First-principles data

1. YTiWIr$_{2}$ (I$\bar{4}$m2): PBEsol enthalpy of formation -0.54 eV/atom
2. cubic HgO6Ra2Se (Fm-3m, no. 225): PBEsol enthalpy of formation -1.53 eV/atom
3. RhCu2Al2 (Cm): r2SCAN+rVV10+SOC enthalpy of formation -0.47 eV/atom
4. ZrSn$_{3}$S$_{7}$Se (R3m): PET-OMat-S (machine-learned potential) enthalpy of formation -0.62 eV/atom
5. InAlTe$_{3}$ (R3c): PBEsol enthalpy of formation -0.26 eV/atom
6. ScTa5 (P-62m): TM enthalpy of formation 0.31 eV/atom
7. K$_{3}$La$_{2}$TbS$_{6}$ (C2/m): MACE-MPA-0 (machine-learned potential) enthalpy of formation -1.91 eV/atom
8. Au$_{4}$Sn (I4/m): vdW-DF-cx (remark: doubtful: it includes the strain energy of another functional's geometry) enthalpy of formation -0.06 eV/atom
9. MgAs4 (P21/c): r2SCAN enthalpy of formation -0.31 eV/atom; vs experimental value: MgAs4 (P41212): formation enthalpy = -126 kJ/mol (298 K)
10. Ba2SrMg2As4 (C2/m): HSE06 enthalpy of formation -1.16 eV/atom
11. In$_{2}$SeI$_{4}$ (I4/mmm): r2SCAN enthalpy of formation -0.39 eV/atom
12. VCu$_{3}$ (Pm$\bar{3}$m): OFR2 enthalpy of formation 0.22 eV/atom